Simulation summary

Compound	System	Functional	Remark	Result
amorphous HfO2 with 6.7 OH per nm²	reaction O-H* + MoCl5 → O-MoCl4* + HCl at a full inhibitor layer of acetic acid (bound by AcOH + OH* → C2H3O2* + H2O; 6.7 per nm²), less one molecule per cell,, 1.19 nm² cell, gas at 10 Pa	transition-state theory on HSE06-D3(BJ)//r²SCAN+rVV10	not checked against measurements; a surface atom is drawn up, over an unknown barrier; from a constrained structure, not a true saddle; one patch of a glass that a learned potential made; other bonds change too; with estimated vibrations	log10(r$_{net}$ / s⁻¹) per site at 250 °C, competing reactions neglected -17.4; log10(r$_{net}$ / s⁻¹) per site at 400 °C, competing reactions neglected -13.9; log10(r$_{net}$ / s⁻¹) per site at 550 °C, competing reactions neglected -11.8
AlN(0001), with NH2 on three in four of the top Al atoms and NH3 on the rest	reaction BuPO3H2 → PC4H10O3* + H* (BuPO3H2 = butylphosphonic acid), 1.00 nm² cell, gas at 10 Pa	transition-state theory on r²SCAN+rVV10	this method missed its lab check on sticking probabilities; no saddle was found; the polar slab has an unscreened field; the product can fall back, so it assumes a further step that takes 1 s	log10(r$_{net}$ / s⁻¹) per site at 150 °C, competing reactions neglected 1.9; log10(r$_{net}$ / s⁻¹) per site at 250 °C, competing reactions neglected -1.5; log10(r$_{net}$ / s⁻¹) per site at 350 °C, competing reactions neglected -3.8; log10(r$_{net}$ / s⁻¹) per site at 450 °C, competing reactions neglected -5.4
a-SiO$_{2}$ slab with 4.1 surface OH per nm²	reaction [C2H3O2]* + Hf(MeCp)2Me2 → Me* + [C2H3O2]Hf(MeCp)2Me (Hf(MeCp)2Me2 = dimethylbis(methylcyclopentadienyl)hafnium) at a full inhibitor layer of acetic acid (bound by AcOH + OH* → C2H3O2* + H2O; 3.4 per nm²), less one molecule per cell,, cell footprint 1.45 nm², gas pressure set to 10 Pa	transition-state theory on HSE06-D3(BJ)//r²SCAN+rVV10	not checked against measurements; from a constrained structure, not a true saddle; one patch of a glass that a learned potential made; the slab has a lower form; with estimated vibrations	log10(r$_{net}$ / s⁻¹) per site at 150 °C, competing reactions neglected -10.1; log10(r$_{net}$ / s⁻¹) per site at 250 °C, competing reactions neglected -8.8; log10(r$_{net}$ / s⁻¹) per site at 350 °C, competing reactions neglected -7.9
pristine Ru(0001)	reaction Ru(tmm)(CO)3 → Ru(tmm)(CO)2* + CO* (Ru(tmm)(CO)3 = tricarbonyl(trimethylenemethane)ruthenium) at a full inhibitor layer of 1,3-dimethylimidazol-2-ylidene (bound by IMe → C5H7N2* + ½ H2; 3.8 per nm²), cell footprint 1.57 nm², gas pressure set to 10 Pa	transition-state theory on optB88-vdW//r²SCAN+rVV10	not checked against measurements; from a constrained structure, not a true saddle; the final products' energy is unknown; with estimated vibrations	log10(r$_{net}$ / s⁻¹) per site at 150 °C, competing reactions neglected -46.0; log10(r$_{net}$ / s⁻¹) per site at 250 °C, competing reactions neglected -37.4; log10(r$_{net}$ / s⁻¹) per site at 350 °C, competing reactions neglected -31.6
bare TiN(100)	reaction BuSH → SBu* + H* (by S-H scission, with the H going to the surface's N; BuSH = butanethiol), 1.16 nm² cell, gas at 10 Pa	transition-state theory on r²SCAN+rVV10	this method missed its lab check on sticking probabilities; the product can fall back, so it assumes a further step that takes 1 s; with estimated vibrations	log10(r$_{net}$ / s⁻¹) per site at 150 °C, competing reactions neglected -0.8; log10(r$_{net}$ / s⁻¹) per site at 250 °C, competing reactions neglected -3.3; log10(r$_{net}$ / s⁻¹) per site at 350 °C, competing reactions neglected -4.9; log10(r$_{net}$ / s⁻¹) per site at 450 °C, competing reactions neglected -6.0
Cu native-oxide surrogate, Cu$_{2}$O(100) with 5.6 bridging OH per square nanometer	reaction C6H11O* + H* → C6H12O at a full inhibitor layer of 3-hexyne (bound by hexyne + H* → C6H11*; 2.8 per nm²), supercell area of 1.43 nm²	transition-state theory on r²SCAN+rVV10	this method missed its lab check on layers' densities and losses	log10(r$_{net}$ / s⁻¹) per site at 150 °C, competing reactions neglected -15.0; log10(r$_{net}$ / s⁻¹) per site at 250 °C, competing reactions neglected -8.5; log10(r$_{net}$ / s⁻¹) per site at 350 °C, competing reactions neglected -4.0; log10(r$_{net}$ / s⁻¹) per site at 450 °C, competing reactions neglected -0.8
amorphous Al2O3 with 7.2 OH per nm²	reaction O-H* + MoCl5 → O-MoCl4* + HCl at a full inhibitor layer of trichloro(propyl)silane (bound by Si(nPr)Cl3 + H* → SiC3H7Cl2* + HCl; 2.7 per nm²), less one molecule per cell,, 1.11 nm² cell, gas at 10 Pa	transition-state theory on HSE06-D3(BJ)//r²SCAN+rVV10	not checked against measurements; one patch of a glass that a learned potential made; the slab has a lower form; with estimated vibrations	log10(r$_{net}$ / s⁻¹) per site at 250 °C, competing reactions neglected 2.5; log10(r$_{net}$ / s⁻¹) per site at 400 °C, competing reactions neglected 2.2; log10(r$_{net}$ / s⁻¹) per site at 550 °C, competing reactions neglected 1.6
NH$_{2}$/NH-terminated amorphous Si$_{3}$N$_{4}$ (4.3 NH$_{2}$/nm², 4.3 NH/nm²)	reaction [C2F3O2]* + HfCl4 → Cl* + [C2F3O2]HfCl3 at a full inhibitor layer of CF3COOH (bound by CF3COOH + NH2* → C2O2F3* + NH3; 3.4 per nm²), less one molecule per cell,, cell footprint 1.16 nm², gas pressure set to 10 Pa	transition-state theory on rev-vdW-DF2//r²SCAN+rVV10	not checked against measurements; its edge-sharing tetrahedra may be unusually reactive; one patch of a glass that a learned potential made; the slab has a lower form; with estimated vibrations	log10(r$_{net}$ / s⁻¹) per site at 150 °C, competing reactions neglected -14.0; log10(r$_{net}$ / s⁻¹) per site at 250 °C, competing reactions neglected -11.6; log10(r$_{net}$ / s⁻¹) per site at 350 °C, competing reactions neglected -9.9
hydroxylated (-111) surface of monoclinic ZrO$_{2}$, with 4.5 bridging OH groups per nm²	reaction O-H* + MoO2Cl2 → O-MoO2Cl* + HCl at a full inhibitor layer of butanal (bound by butanal + H* → C4H9O*; 3.0 per nm²), cell footprint 1.33 nm², gas pressure set to 10 Pa	transition-state theory on rev-vdW-DF2//r²SCAN+rVV10	not checked against measurements; a lower path may exist; from a constrained structure, not a true saddle; other bonds change too; the top may be a constrained point on the way into the layer; with estimated vibrations	log10(r$_{net}$ / s⁻¹) per site at 250 °C, competing reactions neglected 0.3; log10(r$_{net}$ / s⁻¹) per site at 400 °C, competing reactions neglected -0.1; log10(r$_{net}$ / s⁻¹) per site at 550 °C, competing reactions neglected -0.3
pristine Mo(110)	reaction Ru(EtCp)2 → C14H17Ru* + H* (by C-H scission; Ru(EtCp)2 = bis(ethylcyclopentadienyl)ruthenium) at a full inhibitor layer of butanethiol (bound by BuSH → C4H9S* + ½ H2; 5.9 per nm²), less one molecule per cell,, cell footprint 1.54 nm², gas pressure set to 10 Pa	transition-state theory on rev-vdW-DF2//r²SCAN+rVV10	not checked against measurements; an unconfirmed saddle; assumes that the H is carried off; the inhibitors move aside, over an unknown barrier; with estimated vibrations	log10(r$_{net}$ / s⁻¹) per site at 150 °C, competing reactions neglected -13.3; log10(r$_{net}$ / s⁻¹) per site at 250 °C, competing reactions neglected -11.0; log10(r$_{net}$ / s⁻¹) per site at 350 °C, competing reactions neglected -9.5
(2×1) oxygen-covered W(110) surface (½ ML in threefold sites)	reaction BuSH → SBu* + H* (by S-H scission, on the surface's metal atoms; BuSH = butanethiol), cell footprint 1.13 nm², gas pressure set to 10 Pa	transition-state theory on rev-vdW-DF2//r²SCAN+rVV10	this method missed its lab check on sticking probabilities	log10(r$_{net}$ / s⁻¹) per site at 150 °C, competing reactions neglected 4.4; log10(r$_{net}$ / s⁻¹) per site at 250 °C, competing reactions neglected 4.4; log10(r$_{net}$ / s⁻¹) per site at 350 °C, competing reactions neglected 4.3; log10(r$_{net}$ / s⁻¹) per site at 450 °C, competing reactions neglected 4.3
a-Ta$_{2}$O$_{5}$ slab with 4.7 surface OH per nm²	reaction C5H13O3Si* + H2 → C5H14O3Si + H* at a full inhibitor layer of trimethoxy(propyl)silane (bound by Si(nPr)(OMe)3 + H* → SiC5H13O2* + CH4O; 1.6 per nm²), cell footprint 1.27 nm², gas pressure set to 10 Pa	transition-state theory on HSE06-D3(BJ)//r²SCAN+rVV10	r2SCAN+rVV10 missed its lab check on layers' densities and losses; one patch of a glass that a learned potential made; the loss may only thin the layer; the slab has a lower form; with estimated vibrations	log10(r$_{net}$ / s⁻¹) per site at 150 °C, competing reactions neglected -26.5; log10(r$_{net}$ / s⁻¹) per site at 250 °C, competing reactions neglected -19.6; log10(r$_{net}$ / s⁻¹) per site at 350 °C, competing reactions neglected -14.9; log10(r$_{net}$ / s⁻¹) per site at 450 °C, competing reactions neglected -11.5
pristine Ta(110)	reaction aniline → C6H6N* + H* (by C-H scission), cell footprint 1.23 nm², gas pressure set to 10 Pa	transition-state theory on rev-vdW-DF2//r²SCAN+rVV10	this method missed its lab check on sticking probabilities	log10(r$_{net}$ / s⁻¹) per site at 150 °C, competing reactions neglected 4.4; log10(r$_{net}$ / s⁻¹) per site at 250 °C, competing reactions neglected 4.4; log10(r$_{net}$ / s⁻¹) per site at 350 °C, competing reactions neglected 4.3; log10(r$_{net}$ / s⁻¹) per site at 450 °C, competing reactions neglected 4.3
pristine Cu(111)	reaction RuCp2 → C10H9Ru* + H* (by C-H scission; RuCp2 = bis(cyclopentadienyl)ruthenium) at a full inhibitor layer of acetylacetone (enol) (bound by Hacac → C5H7O2* + ½ H2; 2.7 per nm²), less one molecule per cell,, cell footprint 1.48 nm², gas pressure set to 10 Pa	transition-state theory on r²SCAN+rVV10	not checked against measurements; assumes that the H is carried off; the inhibitors move aside, over an unknown barrier; with estimated vibrations	log10(r$_{net}$ / s⁻¹) per site at 150 °C, competing reactions neglected -2.7; log10(r$_{net}$ / s⁻¹) per site at 250 °C, competing reactions neglected -2.2; log10(r$_{net}$ / s⁻¹) per site at 350 °C, competing reactions neglected -1.7
Cl/Si(100)-(2×1) at one Cl per dimer atom	reaction MoO2Cl2 → MoOCl* + O* + Cl* (in which further bonds part too, opening one of the surface's Si-Si bonds, with one of its O inserted into a bond of the surface), cell footprint 1.18 nm², gas pressure set to 10 Pa	transition-state theory on r²SCAN+rVV10	this method missed its lab check on sticking probabilities; a lower path may exist; a structure isn't fully relaxed; its electronic state is in doubt; other bonds change too; the product can fall back, so it assumes a further step that takes 1 s; the saddle may be that of another motion; with estimated vibrations	log10(r$_{net}$ / s⁻¹) per site at 150 °C, competing reactions neglected -25.7; log10(r$_{net}$ / s⁻¹) per site at 250 °C, competing reactions neglected -23.5; log10(r$_{net}$ / s⁻¹) per site at 350 °C, competing reactions neglected -22.0; log10(r$_{net}$ / s⁻¹) per site at 450 °C, competing reactions neglected -20.8
H/Ge(100)-(2×1) at one H per dimer atom	reaction Ge-H* + BuSH → Ge-SBu* + H2 (BuSH = butanethiol), cell footprint 1.28 nm², gas pressure set to 10 Pa	transition-state theory on r²SCAN+rVV10	this method missed its lab check on sticking probabilities	log10(r$_{net}$ / s⁻¹) per site at 150 °C, competing reactions neglected -15.3; log10(r$_{net}$ / s⁻¹) per site at 250 °C, competing reactions neglected -12.4; log10(r$_{net}$ / s⁻¹) per site at 350 °C, competing reactions neglected -10.5; log10(r$_{net}$ / s⁻¹) per site at 450 °C, competing reactions neglected -9.0